gaseous V(NtBu)Cl3⁺, doublet, cation of: (tert-butylimido)trichlorovanadium | ωB97X-D3(BJ) (remark: the ion is at best metastable) | largest ∠Cl–V–N 107 degrees